Calculated properties

Mn₃FePt₄ (space group P2/m) by GAM → calculated energy gap 0.00 eV
BaCa₅O₆ (space group C2/m), +1.5% biaxial strain in the (001) plane by HSE06 → calculated energy gap 4.85 eV